First-principles data

r²SCAN+rVV10 gives a surface Ti atom (bonded to 7 Si, and to F of the adsorbate; level with the adsorbate-free surface's top heavy atom) beside intact adsorbed SiF4 on clean C54 TiSi2(001) surface (coverage 0.64 per nm²) (remark: the thin slab distorts; the surface is metastable, as it has a lower form; a bond of the surface opens) a smallest bond length d(Ti–Si) of 2.58 angstrom, a distance from Ti to its farthest bonded Si neighbor of 2.88 angstrom and a d(Ti–F_ads) of 2.02 angstrom.